Computed values

According to r2SCAN, TiZn2 (Fd-3m) has a plasma frequency of 4.11 eV, a rms Fermi velocity of 4.77 ×10⁵ m/s, a resistivity times mean free path of 14.4 ×10⁻¹⁶ Ω m² and a spin polarisation of current of 4 %. At the r2SCAN level, Zr4Nb2C3P3 (C2/c) shows a plasma frequency of 3.10 eV, a rms Fermi velocity of 4.47 ×10⁵ m/s, a resistivity times mean free path of 23.4 ×10⁻¹⁶ Ω m², a lowest plasma frequency of 2.18 eV, a highest plasma frequency of 3.50 eV and a resistivity times mean free path along best axis of 18.5 ×10⁻¹⁶ Ω m². According to r2SCAN, MgCo2NiC (P4/mmm) has a plasma frequency of 1.48 eV, a rms Fermi velocity of 2.36 ×10⁵ m/s, a resistivity times mean free path of 79.3 ×10⁻¹⁶ Ω m², a lowest plasma frequency of 1.44 eV, a highest plasma frequency of 1.50 eV and a resistivity times mean free path along best axis of 66.6 ×10⁻¹⁶ Ω m². According to r2SCAN, Th3Ni5 (P-62m) has a plasma frequency of 3.46 eV, a rms Fermi velocity of 3.92 ×10⁵ m/s, a resistivity times mean free path of 17.5 ×10⁻¹⁶ Ω m², a lowest plasma frequency of 3.07 eV, a highest plasma frequency of 4.14 eV and a resistivity times mean free path along best axis of 12.1 ×10⁻¹⁶ Ω m². At the r2SCAN+rVV10 level, La6SnS5 (C2/m) shows a plasma frequency of 3.34 eV, a rms Fermi velocity of 5.12 ×10⁵ m/s, a resistivity times mean free path of 23.5 ×10⁻¹⁶ Ω m², a lowest plasma frequency of 3.18 eV, a highest plasma frequency of 3.63 eV and a resistivity times mean free path along best axis of 20.7 ×10⁻¹⁶ Ω m². At the r2SCAN+rVV10 level, Dy6CoTe2 (P-62m) shows a plasma frequency of 2.09 eV, a rms Fermi velocity of 2.28 ×10⁵ m/s, a resistivity times mean free path of 29.7 ×10⁻¹⁶ Ω m², a lowest plasma frequency of 1.47 eV, a highest plasma frequency of 2.97 eV and a resistivity times mean free path along best axis of 17.3 ×10⁻¹⁶ Ω m². According to r2SCAN, HfAuZn (P-6m2) has a plasma frequency of 5.63 eV, a rms Fermi velocity of 5.96 ×10⁵ m/s, a resistivity times mean free path of 9.71 ×10⁻¹⁶ Ω m², a lowest plasma frequency of 4.21 eV, a highest plasma frequency of 7.71 eV and a resistivity times mean free path along best axis of 5.07 ×10⁻¹⁶ Ω m². According to r2SCAN, ScPdAgZn (F-43m) has a plasma frequency of 6.05 eV, a rms Fermi velocity of 6.82 ×10⁵ m/s and a resistivity times mean free path of 9.42 ×10⁻¹⁶ Ω m². At the r2SCAN level, CaPt2In (P63/mmc) shows a plasma frequency of 4.98 eV, a rms Fermi velocity of 6.92 ×10⁵ m/s, a resistivity times mean free path of 14.9 ×10⁻¹⁶ Ω m², a lowest plasma frequency of 4.17 eV, a highest plasma frequency of 5.34 eV and a resistivity times mean free path along best axis of 13.4 ×10⁻¹⁶ Ω m². At the r2SCAN level, La2Ru3B5 (C2) shows a plasma frequency of 1.99 eV, a rms Fermi velocity of 2.03 ×10⁵ m/s, a resistivity times mean free path of 30.6 ×10⁻¹⁶ Ω m², a lowest plasma frequency of 1.24 eV, a highest plasma frequency of 2.66 eV and a resistivity times mean free path along best axis of 21.2 ×10⁻¹⁶ Ω m². At the r2SCAN+rVV10 level, Sc3BiSb2 (C2/c) shows a plasma frequency of 2.64 eV, a rms Fermi velocity of 6.80 ×10⁵ m/s, a resistivity times mean free path of 49.2 ×10⁻¹⁶ Ω m², a lowest plasma frequency of 2.59 eV, a highest plasma frequency of 2.68 eV and a resistivity times mean free path along best axis of 47.7 ×10⁻¹⁶ Ω m². According to r2SCAN, PuGa2 (P6/mmm) has a plasma frequency of 4.29 eV, a rms Fermi velocity of 4.48 ×10⁵ m/s, a resistivity times mean free path of 17.4 ×10⁻¹⁶ Ω m², a lowest plasma frequency of 3.73 eV, a highest plasma frequency of 5.24 eV and a resistivity times mean free path along best axis of 11.6 ×10⁻¹⁶ Ω m². At the r2SCAN level, Sc2BiS (R-3m) shows a plasma frequency of 3.62 eV, a rms Fermi velocity of 4.58 ×10⁵ m/s, a resistivity times mean free path of 17.6 ×10⁻¹⁶ Ω m², a lowest plasma frequency of 2.28 eV, a highest plasma frequency of 4.13 eV and a resistivity times mean free path along best axis of 13.7 ×10⁻¹⁶ Ω m². At the r2SCAN+rVV10 level, SrZrSb2 (R-3m) shows a plasma frequency of 2.37 eV, a rms Fermi velocity of 5.82 ×10⁵ m/s, a resistivity times mean free path of 52.2 ×10⁻¹⁶ Ω m², a lowest plasma frequency of 1.96 eV, a highest plasma frequency of 2.56 eV and a resistivity times mean free path along best axis of 45.3 ×10⁻¹⁶ Ω m². At the r2SCAN level, Sr2Pt4GaGe3 (P-4m2) shows a plasma frequency of 4.56 eV, a rms Fermi velocity of 5.62 ×10⁵ m/s, a resistivity times mean free path of 13.8 ×10⁻¹⁶ Ω m², a lowest plasma frequency of 3.12 eV, a highest plasma frequency of 5.13 eV and a resistivity times mean free path along best axis of 10.7 ×10⁻¹⁶ Ω m². According to r2SCAN, La2Pt9Zn (Cmmm) has a plasma frequency of 3.53 eV, a rms Fermi velocity of 4.65 ×10⁵ m/s, a resistivity times mean free path of 19.1 ×10⁻¹⁶ Ω m², a lowest plasma frequency of 3.31 eV, a highest plasma frequency of 3.65 eV and a resistivity times mean free path along best axis of 17.8 ×10⁻¹⁶ Ω m².